Calculated properties

Task: estimate the PBEsol result for wurtz-stannite Cu2CdSiSe4.
Answer: lowest zone-center optical phonon frequency (negative if imaginary) 38.40 cm-1